Calculated properties

When the reaction SiMe3(NMe2) → SiMe3* + NMe2* (opening one of the surface's Si-O bonds; SiMe3(NMe2) = (dimethylamino)trimethylsilane) on dehydrated a-SiO2 (1.4 free OH nm⁻², strained and exposed Si) (1.45 nm² slab cell, gas phase at 10 Pa) is calculated with transition-state theory on rev-vdW-DF2//r2SCAN+rVV10 (remark: this method missed its lab check on sticking probabilities; a lower path may exist; an unconfirmed saddle; one patch of a glass that a learned potential made; the slab has a lower form; with estimated vibrations), the log10 of the net rate per site in s⁻¹, ignoring competing reactions (150 °C) is 3.2, the log10 of the net rate per site in s⁻¹, ignoring competing reactions (250 °C) is 4.2, the log10 of the net rate per site in s⁻¹, ignoring competing reactions (350 °C) is 3.8 and the log10 of the net rate per site in s⁻¹, ignoring competing reactions (450 °C) is 3.2.